First-principles data

| Formula | Symmetry | Case | Theory | Remark | ΔE<sub>sub</sub> [eV] |
|---|---|---|---|---|---|
| rhombohedral silver fulminate (AgNCO) | - | antimony on the carbon site, 1 of 6 replaced | GAM | doubtful: it includes the strain energy of another functional's geometry | 0.77 |
| orthorhombic Co-Ni-Cu-Al compound Co<sub>2</sub>NiCuAl<sub>4</sub> | Pmm2, no. 25 | ruthenium on the cobalt site (site 1 of 2), 1 of 8 replaced | HSE06 | - | -1.22 |
| Ca2IrNiO6 | C2/m | Ru substituting for Ir, 1 in 4 | PBEsol | doubtful | -0.98 |
| Nb2W2S5Se3 | Pm | Te substituting for Se (site 1 of 3), 1 in 6 | rVV10 | - | 0.85 |